r²SCAN+U predicts that Ni2O7V2 [Fdd2] has a density of 3.89 g/cm³ and an energy above competing phases of 65 meV/atom.
DFT (r2SCAN) gives NaMg4 [Pbcm] a density of 1.56 g/cm³, a cohesive energy of 1.57 eV/atom and a states at Fermi level of 0.39 per eV per atom.
hybrid DFT (HSE06) predicts that Fe3O4 [R-3] has a largest atomic moment of 3.74 μB, a magnetisation of 0.00 T and a lead of parallel spins over the best other order of -233 meV per magnetic atom. Experimentally, Fe3O4 (Fd-3m) has an ordered moment of 3.6 μB (single crystal, for Fe, 298 K, B (octahedral) site, possibly 1.2% Ti, room temperature uncertain). Experimentally, Fe3O4 (spinel, Fd-3m) has a saturation magnetisation of 0.6 T (298 K).
DFT (r2SCAN) gives O6Ru2Y [P-31m] a net magnetic moment of 0.0 μB/atom.
DFT (r2SCAN) predicts that Ge2N2O [Cc] has a density of 4.65 g/cm³, an energy above competing phases of 281 meV/atom and a cohesive energy of 4.41 eV/atom.
r²SCAN+rVV10 predicts that C5N4 [R3c] has a density of 1.55 g/cm³, an energy above competing phases of 760 meV/atom and a cohesive energy of 5.68 eV/atom.
DFT (r2SCAN) gives AlCa6Mg3 [P21/m] a formation energy of -0.1 eV/atom.
DFT (r2SCAN) gives Ti3VMn2C [Fd-3m] a shear modulus of 84 GPa and a Young's modulus of 207 GPa.
PBEsol+DMFT at 600 K with a fixed double counting, paramagnetic predicts that AgC12Ca8Fe8La12Sb7 [Fm-3m] (double counting: fixed, bands: pbesol, kelvin: 600) has a paramagnet's gap by DMFT of 0.0 eV, a mass enhancement by DMFT of 1.25, an electronic heat capacity coefficient γ by DMFT, per formula unit of 119.9 mJ/(mol K²), a paramagnet's largest lasting local moment along one axis by DMFT of 0.46 μB and a largest instantaneous local moment along one axis by DMFT of 1.80 μB.
r²SCAN+U gives Ni2ScNbO6 [Pc] a density of 5.58 g/cm³ and an energy above competing phases of 82 meV/atom.
DFT (r2SCAN) predicts that the (10-11) surface plane of Fe7Mo2Ti4 [R-3m] has a surface energy of 2.7 J/m2.
r²SCAN+rVV10 predicts that the (130) surface plane of KSbTe2 [C2/c] has a surface energy of 0.3 J/m2.
r²SCAN+rVV10 predicts that La2PdS5 [Pc] has a volume of 22 Å³/atom.
DFT (r2SCAN) predicts that BrF2Hg [P21/c] has a volume of 22 Å³/atom.
DFT (r2SCAN) predicts that AcRuO3 [Pm-3m] (remark: the magnetic order is undecided) has a net magnetic moment of 0.0 μB/atom.
PBEsol+DMFT at 600 K with a fixed double counting, paramagnetic predicts that IrMn5Ti6 [Immm] has a paramagnet's gap by DMFT of 0.0 eV, a mass enhancement by DMFT of 1.46, an electronic heat capacity coefficient γ by DMFT, per formula unit of 34.4 mJ/(mol K²), a largest instantaneous local moment along one axis by DMFT of 2.01 μB and a paramagnet's largest lasting local moment along one axis by DMFT of 0.53 μB.
r²SCAN+U predicts that Fe2F5 [P-1] has a density of 3.72 g/cm³ and an energy above competing phases of 38 meV/atom.
r²SCAN+U gives Ni2O5W [Cc] a formation energy of -1.7 eV/atom.
r²SCAN+rVV10 gives FeLa2S4 [P-1] a largest atomic moment of 3.17 μB, a magnetisation of 0.00 T and a lead of parallel spins over the best other order of -25 meV per magnetic atom.
r²SCAN+rVV10 predicts that Au2CMoO6 [P-1] has a volume of 14 Å³/atom.
DFT (r2SCAN) predicts that AlCaO2 [P21/c] has a formation energy of -2.9 eV/atom.
r²SCAN+rVV10 predicts that HfRuTaO7 [P21/c] has a density of 9.21 g/cm³, an energy above competing phases of 21 meV/atom and a cohesive energy of 6.78 eV/atom.
r²SCAN+U gives O8SiTi3 [P21/c] a shear modulus of 136 GPa and a Young's modulus of 344 GPa.
r²SCAN+rVV10 predicts that GaSb [R-3m] has a density of 5.55 g/cm³, an energy above competing phases of 84 meV/atom and a cohesive energy of 3.04 eV/atom. In experiments on GaSb (F-43m), the cohesive energy is 138.9 kcal/mol, or 3.012 eV per atom (atomization energy per formula unit). In experiments on GaSb (zincblende, F-43m), the density is 5.613 g/cm³.